compound; system; functional; remark; initial-state component of the In 3d CLS vs. the same atom in the defect-free cell [eV]; final-state component of the In 3d CLS vs. the same atom in the defect-free cell [eV]
non-crystalline Al2O3 layer over a non-crystalline InGaZnO4 underlayer; "In atom (bonded to 5 O at 2.04 to 2.32 Å; 3.2 Å from the defect's centre; 0.9 Å into the amorphous InGaZnO4 from the interface) at an O vacancy with added N (charge +4; spin moment 1 μB; 3.4 Å into the amorphous InGaZnO4 from the interface) in a stack"; PBEsol ΔSCF on HSE06 geometries; "atoms' shifts narrowly missed their lab check; one small model of the interface; includes a wider rearrangement of the stack; an unsure alignment; atoms move off their sites; the defect has rebonded away from its first site"; 0.61; -0.18